DFT results

At the DFT-PBEsol level, Sc2HfVO (P4/mmm) (remark: not the ground state) shows a transverse acoustic velocity v$_{T}$ in polycrystalline form of 3.143 km/s and a Θ$_{D}$ (elastic) of 411.1 K. According to DFT-HSE06, GeC (R3m) has a computed min. direct gap of 4.261 eV.